{"formula": "AlP0.369As0.631", "sg": "F-43m", "case": "random alloy", "xc": "r2SCAN meta-GGA", "volume [Å³/atom]": 22}
{"formula": "silver copper vanadium telluride (Ag₂CuVTe₄)", "sg": "P-42m", "case": "(001) slab, top layer half a layer of Cu, then 2 Te, from the bulk band edges", "xc": "r2SCAN+rVV10", "E_vac − E_CBM [eV]": 3.8}
{"formula": "akimotoite (MgSiO3)", "sg": "R-3", "case": "O vacancy", "xc": "r2SCAN with HSE06 band edges", "zero-phonon energy for hole capture at a centre of charge 0 [eV]": 4.21, "lattice relaxation energy for hole capture by the 0 charge state [eV]": 1.85, "mean phonon energy E_ph for capture of a hole by the 0 charge state [meV]": 73, "lower-bound estimate of the Huang–Rhys parameter S for hole trapping in charge state 0": 25.2, "classical activation energy for non-radiative capture of a hole by the defect with charge 0 [eV]": 0.76, "PL peak position for radiative hole capture by the 0 charge state [eV]": 2.37}
{"formula": "calcium aluminum phosphide (Ca₃AlP₃)", "sg": "Pnma", "case": "phosphorus vacancy, 4c site (0.24, 0.25, 0.63)", "xc": "HSE06 hybrid DFT", "remark": "further charges may be stable", "(3+/2+) thermodynamic transition level above the valence band edge [eV]": 0.30, "(3+/2+) thermodynamic transition level below the conduction band edge [eV]": 1.26, "(2+/+) thermodynamic transition level above the valence band edge [eV]": 0.50, "(2+/+) thermodynamic transition level below the conduction band edge [eV]": 1.06, "(+/0) thermodynamic transition level above the valence band edge [eV]": 1.54, "(+/0) thermodynamic transition level below the conduction band edge [eV]": 0.02}
{"formula": "NiSi2", "sg": "Cmce", "case": "(110) surface, ending in Si over Ni", "xc": "r2SCAN meta-GGA", "mean in-plane tensile surface stress [N/m]": 2.5}
{"formula": "palladium arsenide (Pd₂As)", "sg": "Cmc2₁", "case": "(001) slab, top layer Pd, then As", "xc": "r2SCAN meta-GGA", "work function φ [eV]": 4.7}
{"formula": "monoclinic HfO₂", "case": "complex formed by an oxygen vacancy and sulfur replacing oxygen", "xc": "PBE0", "remark": "a level of S_O–v_O may be missing", "(4+/2+) thermodynamic transition level above the valence band edge [eV]": 1.97, "(2+/+) thermodynamic transition level above the valence band edge [eV]": 4.67, "(+/0) thermodynamic transition level above the valence band edge [eV]": 4.81, "(0/2−) thermodynamic transition level above the valence band edge [eV]": 5.76}
{"formula": "HfSiO4", "sg": "I41/amd", "case": "B on Si's site next to Ti on Hf's site", "xc": "HSE06 hybrid DFT", "pair binding energy (energy released on pairing) for B_Si⁰ + Ti_Hf⁰ → (B_Si–Ti_Hf)⁰ [eV]": 0.22, "pair binding energy (energy released on pairing) for B_Si⁻ + Ti_Hf⁰ → (B_Si–Ti_Hf)⁻ [eV]": 0.21, "pair binding energy (energy released on pairing) for B_Si⁻ + Ti_Hf⁻ → (B_Si–Ti_Hf)²⁻ [eV]": -0.33, "pair binding energy (energy released on pairing) for B_Si⁻ + Ti_Hf²⁻ → (B_Si–Ti_Hf)³⁻ [eV]": -0.43}
{"formula": "silver palladium gallium oxide (AgPdGaO₄)", "sg": "Imma", "case": "(001) slab, top layer half a layer of Ag, then 2 O", "xc": "r2SCAN meta-GGA", "work function φ [eV]": 5.2}
{"formula": "intermetallic CaGa", "sg": "Cmcm", "case": "neutral calcium vacancy, Ca-rich growth conditions", "xc": "r2SCAN meta-GGA", "formation enthalpy [eV]": 2.2}
{"formula": "pyrite-type N₂Si", "case": "oxygen replacing nitrogen", "xc": "r2SCAN with HSE06 band edges", "PL band width W(300 K) for electron capture by the 0 state [eV]": 0.81}
{"formula": "Bi₂SSe₂", "sg": "R3m", "xc": "r2SCAN+rVV10 with HSE06 band edges", "p-type Fermi-level pinning energy relative to the valence band maximum [eV]": 0.16, "n-type pinning energy below the conduction band minimum [eV]": -0.15}
{"formula": "sapphire (Al₂O₃)", "case": "complex formed by titanium replacing aluminum and carbon replacing aluminum", "xc": "HSE06 hybrid DFT", "remark": "C_Al–Ti_Al(0) has rearranged away from the named sites", "pair binding energy (energy released on pairing) for Fermi energy at mid-gap [eV]": 0.61, "pair binding energy (energy released on pairing) for neutral pair from neutral constituents [eV]": 1.32}
{"formula": "barium magnesium fluoride (Ba₂Mg₃F₁₀)", "sg": "C2/m", "case": "barium vacancy, lattice site 4i, frac. coords [0.11, 0, 0.72]", "xc": "r2SCAN with HSE06 band edges", "remark": "further charges may be stable", "ZPL energy for electron capture by the -1 charge state [eV]": 6.51, "relaxation energy for electron capture in charge state -1 [eV]": 1.89, "average phonon energy ⟨ħω⟩ for electron trapping at a defect of charge -1 [meV]": 41, "lower limit on the Huang–Rhys factor for electron capture by a center of charge -1": 46.3, "classical ΔE_b for nonradiative electron capture at charge -1 [eV]": 2.82, "emission peak energy for radiative electron capture in charge state -1 [eV]": 4.62}
{"formula": "calcium aluminum sulfide (CaAl₄S₇)", "sg": "Pmn2₁", "case": "terbium replacing calcium, at the allowed chemical potentials that minimize its formation energy", "xc": "r2SCAN with HSE06 band edges", "charge-state +1 formation energy (E_F at the VB maximum) [eV]": -2.05, "charge-state 0 formation energy (E_F at the VB maximum) [eV]": 1.50, "charge-state -1 formation energy (E_F at the VB maximum) [eV]": 5.44}
{"formula": "AsBa₂BrSe₃", "sg": "Pnma", "case": "neodymium replacing barium, 4c site (0.16, 0.25, 0.69), most favorable growth conditions for this defect", "xc": "r2SCAN+rVV10 with HSE06 band edges", "remark": "further charges may be stable", "defect formation energy at mid-gap [eV]": 0.97}
{"formula": "intermetallic TbPdIn(11-21)", "sg": "P-62m", "case": "top layer PdIn, then Tb", "xc": "r2SCAN meta-GGA", "work function φ [eV]": 4.0}
{"formula": "sperrylite (As₂Pt)", "case": "(111) slab, top layer 3 As, then As", "xc": "r2SCAN meta-GGA", "surface energy [J/m²]": 1.6}
{"formula": "nickel gallium selenide (NiGa₂Se₄)", "sg": "P-3m1", "case": "(0001) slab, top layer Se, then Ga", "xc": "r2SCAN+rVV10", "surface energy [J/m²]": 0.1}
{"formula": "intermetallic Zr₉Pt₁₁(101)", "sg": "I4/m", "case": "top layer ZrPt, then Pt and, on the other side, top layer ZrPt, then Zr", "xc": "r2SCAN meta-GGA", "mean surface excess energy per unit area [J/m²]": 1.69, "mean tensile surface stress τ (in-plane average) [N/m]": 1.9}
{"formula": "bismuth gallium selenide (BiGaSe₃)", "sg": "Ama2", "xc": "r2SCAN+rVV10", "energy cost of exfoliation per unit area (ΔE_exf) [meV/Å²]": 13.0, "energy per atom required to isolate a layer from the bulk [meV atom⁻¹]": 34, "exfoliation energy relative to a lower-energy bulk stacking [meV/Å²]": 16.0}
{"formula": "C₁₀H₁₂CuN₄O₄(010)", "sg": "P2₁/c", "case": "top layer H, then C, H, C, H, C and N, from the bulk band edges", "xc": "r2SCAN+rVV10", "E_vac − E_CBM [eV]": 2.8}
{"formula": "niobium sulfide (Nb₂S₉)", "sg": "P-1", "case": "chlorine replacing sulfur, lattice site 2i, frac. coords [0.4, 0.09, 0.21]", "xc": "r2SCAN+rVV10 with HSE06 band edges", "PL band width W(300 K) for electron capture by the 0 state [eV]": 0.25}
{"formula": "Cu2Al2Se3S", "sg": "C2", "case": "Si on Al's site", "xc": "HSE06 hybrid DFT", "(+/−) thermodynamic transition level above the valence band edge [eV]": 1.91, "(+/−) thermodynamic transition level below the conduction band edge [eV]": 0.55}